First-principles data

| Crystal | Symmetry | System | Method | Remark | ∫(ρ↑ − ρ↓) dV over the atom's Voronoi cell [electrons] |
|---|---|---|---|---|---|
| 3C-gallium(III) phosphide | - | nearest-neighbor V_Ga–Hᵢ pair, charge -1, spin 1/2, about Cs symmetry, nucleus: Ga with 4 P at 2.35 to 2.38 Å, 2.35 Å from the atom with the most spin | PBEsol on HSE06 geometries | - | 0.007 |
| monoclinic zirconium oxide | - | point defect Rh_Zr, charge -2, spin 1/2, about C1 symmetry, nucleus: Zr with 7 O at 1.98 to 2.27 Å, 3.26 Å from the atom with the most spin | DD-PBE0 on HSE06 geometries | this charge is never the stable one | 0.002 |
| ordered Hf₀.₅Zr₀.₅O₂ | Pc, no. 7 | nearest-neighbor Sc_Hf–Y_Zr pair, polar orthorhombic phase, Hf and Zr in alternate (001) planes, charge -1, spin 1/2, about C1 symmetry, nucleus: Hf with 7 O at 2.04 to 2.22 Å, 2.17 Å from the atom with the most spin | PBEsol on HSE06 geometries | this charge is never the stable one | -0.011 |
| diamond cubic elemental silicon | - | nearest-neighbor Au_Si–Ga_Si pair, charge -1, spin 1/2, about Cs symmetry, nucleus: Ga with 3 Si at 2.39 Å and 1 Au at 2.65 Å, part of the defect, 3.89 Å from the atom with the most spin | DD-PBE0 on HSE06 geometries | - | 0.011 |
| hexagonal lanthanum(III) oxide | - | point defect Zr_La, charge 0, spin 1/2, about Cs symmetry, nucleus: La with 7 O at 2.36 to 2.69 Å, 4.02 Å from the atom with the most spin, mean of 2 alike | r2SCAN on HSE06 geometries | this charge is never the stable one | 0.007 |
| C | Fd3̄m | substitutional manganese, charge 0, spin 1/2, about D2d symmetry, nucleus: C with 4 C at 1.54 to 1.55 Å, 2.96 Å from the atom with the most spin, mean of 8 alike | r2SCAN on HSE06 geometries | - | -0.001 |
| β-trisilicon tetranitride | - | point defect Se_N, charge -2, spin 1/2, on the N site with 3 Si at a mean 1.74 Å, about C1 symmetry, nucleus: Si with 3 N at 1.78 to 1.85 Å and 1 Si at 2.45 Å, 3.03 Å from the atom with the most spin | PBEsol on HSE06 geometries | this charge is never the stable one | 0.094 |
| cubic yttrium(III) oxide | - | nearest-neighbor Hf_Y–N_O pair, charge +1, spin 1/2, on the Y site with 6 O at a mean 2.28 Å, about C1 symmetry, nucleus: Y with 5 O at 2.24 to 2.33 Å and 1 N at 2.40 Å, 2.4 Å from the atom with the most spin | r2SCAN on HSE06 geometries | - | -0.004 |